Crystal  Case  Method  Remark  Result
the gas-phase dissociative ionization e⁻ + InMe2(OH2) → InMe2⁺ + H2O + 2 e⁻  -  r2SCAN-D4//ωB97X-D3(BJ)  not checked against measurements  thermochemical threshold at 0 K 6.22 eV
H-terminated Si(001)-(2×1) under −3.0% in-plane strain  reaction H* + H* → H2(g) (recombinative desorption; both atoms leave one Si atom) with both atoms from the first of two neighbouring top atoms that aren't dimerised (SiH-H and SiH-H), 2.22 nm² cell  RPBE//r2SCAN+rVV10  not checked against measurements  reaction energy to the separated products 1.21 eV; energy of reaction to the adsorbed products (desorption not included) 1.23 eV; energy of desorption of the gaseous product -0.02 eV
gas-phase reaction Ta(NtBu)(NMe2)3 + HF → Ta(NtBu)F(NMe2)2 + HNMe2  -  r2SCAN-D4//PBE0-D3(BJ)  not checked against measurements  reaction enthalpy at 298 K -95.0 kJ/mol
a-Al2O3  reaction Al-O + H2S → Al-SH + H-O of one molecule with one Al-O bond, at one 1.77 Å bond picked for a low transition state, with the attacked Al bonded to 4 O, and the leaving O to 3 Al at angles of 91° and 138° to the bond, at the transition state  r2SCAN+rVV10  a learned potential made the glass; other bonds change too; the attacked bond doesn't fully break  net charge on the attacked Al by Bader partitioning 2.49 e; net atomic charge of the leaving O from Bader analysis -1.56 e; Bader charge of the sulfur from the molecule -0.55 e; net atomic charge of the transferred H from Bader analysis 0.42 e